Within ωB97M-V (PySCF, def2-TZVPD), the insertion of B(OH) into H3Si-SiH2OH is found to have a ΔE_rxn of -181.60 kJ/mol and a S–T splitting of the inserting fragment of 310.88 kJ/mol.
Within PET-MAD (a learned potential, unrelaxed), substitutional Sb on Si site 14 (5 Ti, 1 Ge and 2 Si neighbors) in the amorphous Ti0.33(Si,Ge)0.67 contact layer on Si0.5Ge0.5 (sample 2) is found to have a dopant segregation energy referenced to the bulk of -0.361 eV.
O_ads on (111)-oriented Pt was studied in HSE06 (our DFT code) (remark: may be unconverged), where its adsorption-induced work-function shift ΔΦ at θ = 1/4 ML equals 0.15 eV.
O on the Pt(111)-supported Mg monolayer with an interlayer of Ag (slab strained by +9.5%) was studied in r2SCAN (VASP), where its adsorption energy ΔE_O at θ = 1/4 ML equals -4.06 eV, its E_ads(O) from 1/4 to 1/2 ML equals -4.44 eV, its energy of adsorption of additional oxygen from 1/2 up to 1 monolayer coverage equals -4.21 eV and its surface-normal vibrational wavenumber of O at 1/4 ML equals 280 1/cm.
Within LDA (CP2K, on a learned potential's structure, mesh ang: 20, transmission mesh ang: 65), a Σ3(111) grain boundary in Cu with C in hole 1 and O for its roomy atom and its tight atom taken out, in a 7-fold cell is found to have a specific GB resistivity γ of 0.5642 fΩ m².
Si hopping along Si⁰-Si²⁺-O at a Si(110)/SiO2 interface, model D (entry 3: Si-Si 2.34 Å, Si-O-Si 123°) was studied in PET-MAD (a learned potential), where its energy change ΔE of the diffusion jump equals -0.723 eV and its migration barrier equals 0.869 eV.
Within PET-MAD (a learned potential), a Σ = 13 (510) CSL boundary in tungsten (second configuration) containing an impurity atom of sulfur in interstice 1 is found to have a segregation energy normalised per defect of -3.72 eV and an excess volume of 0.413 Å.
Within RPA (GPAW, free layers: 2, layers: 4), O/Pt/Ir/Pt(111) at +0.5% strain is found to have an adsorption energy ΔE_O at θ = 1/4 ML of -1.04 eV, an E_ads(O) from 1/4 to 1/2 ML of -0.545 eV and an energy of adsorption of additional oxygen from 1/2 up to 1 monolayer coverage of 0.267 eV.
Within PET-MAD (a learned potential), O on the Re(0001)-supported Ir monolayer with an interlayer of Os (slab strained by -5%) is found to have an adsorption energy ΔE_O at θ = 1/4 ML of -2.25 eV, an E_ads(O) from 1/4 to 1/2 ML of -1.87 eV, an energy of adsorption of additional oxygen from 1/2 up to 1 monolayer coverage of -0.106 eV and a surface-normal vibrational wavenumber of O at 1/4 ML of 536 1/cm.
Within HSE06 (VASP, on a learned potential's structure), B hopping along Si³⁺-Si³⁺-O at a Si(001)/SiO2 interface, model B (entry 68: Si-Si 2.26 Å, Si-O-Si 167°) is found to have an energy change ΔE of the diffusion jump of -2.47 eV and a migration barrier of 1.10 eV.
Within r2SCAN (VASP, on a learned potential's structure), O migration at the model B Si(001)–SiO2 boundary (pathway Si3+–Si3+–O, entry 36, r(Si–Si) = 2.26 Å, θ(Si–O–Si) = 145°) is found to have an energy change ΔE of the diffusion jump of 6.18 eV and a migration barrier of 6.74 eV.
oxygen on a monolayer of Lu on Sc(0001) at +7% strain was studied in PET-MAD (a learned potential), where its adsorption energy ΔE_O at θ = 1/4 ML equals -7.30 eV, its E_ads(O) from 1/4 to 1/2 ML equals -7.07 eV, its energy of adsorption of additional oxygen from 1/2 up to 1 monolayer coverage equals -7.11 eV and its surface-normal vibrational wavenumber of O at 1/4 ML equals 335 1/cm.
Within r2SCAN (our DFT code, on a learned potential's structure), the Cu Σ13(510) GB with segregated S (interstitial site 1) and two host vacancies (loose and tight sites) is found to have a specific GB resistivity γ of 0.5138 fΩ m².
Within r2SCAN (VASP, on a learned potential's structure, coarse mesh), a Σ9(221) grain boundary in Mo is found to have a grain boundary energy of 2.34 J m⁻².
the Se jump along Si(0)-Si(II)-O in model B of the Si(001)–SiO2 interface strained by -1.5% (entry no. 21, Si-Si distance 2.35 Å, Si-O-Si angle 142°) was studied in DFT-HSE06, where its energy change ΔE of the diffusion jump equals 2.75 eV and its migration barrier equals 3.61 eV.
O/Pt/V/Pt(111) at +1% strain was studied in PET-MAD (a learned potential), where its adsorption energy ΔE_O at θ = 1/4 ML equals -0.953 eV, its E_ads(O) from 1/4 to 1/2 ML equals -0.642 eV, its energy of adsorption of additional oxygen from 1/2 up to 1 monolayer coverage equals 0.644 eV and its surface-normal vibrational wavenumber of O at 1/4 ML equals 366 1/cm.